[BLYP] HfMoN2 (P-6m2), (11-20) surface, 7.4 Å film: vacuum work function = 3.32 eV
[rev-vdW-DF2] orthorhombic PdWO4 (Cmmm), 2D form, 2L: vacuum work function = 6.69 eV
[LDA] rhombohedral CoNiSi4 (R-3m), (11-20)-oriented surface, 3.7 Å thick film: vacuum work function = 4.93 eV
[GGA-PBE] orthorhombic TiPtCuAl3 (Amm2), (010)-oriented surface, 3.7 Å thick film: vacuum work function = 3.87 eV